Computed values

formula & space group & system & theory & remark & result \\
\hline
dissociation of adsorbed CH$_3$CH$_2$CH$_2$ into CH$_3$CH$_2$CH* and H* on Al-terminated θ-CuAl$_2$(001) & - & - & RPBE//rev-vdW-DF2 & not checked against measurements & reaction energy (each species adsorbed separately) 0.21 eV \\
monoclinic ZrO$_2$ & P2$_1$/c & B-for-Zr substitution, charge -1, B relaxed off the site, like an interstitial beside a vacancy, no free-carrier scattering, averaged over directions & HSE06 (partly with r²SCAN force constants) + T-matrix and Boltzmann transport & the same calculation in r2SCAN missed its lab check on dopants that give free carriers; the defect's scattering is probably a little low; the host's anharmonic force constants fit less well than usual & threshold defect concentration (lowering the lattice thermal conductivity at 300 K by 10%) 3.9e+19 cm⁻³; threshold defect concentration (lowering the lattice thermal conductivity at 300 K by 50%) 5.7e+20 cm⁻³ \\